First-principles data

compound & space group & case & functional & theoretical Eg [eV] \\
\hline
Sn5Si4C & #44 & - & DFT (LDA) & 0.00 \\
AlMn & #221 & - & WC & 0.00 \\
HfAc2N2Se2 & #139 & keeping the Ac2HfN2S2 lattice & hybrid DFT (HSE06) & 1.91 \\
MoTa2Ge2Si4 & #5 & under 6 GPa pressure & rVV10 & 0.00 \\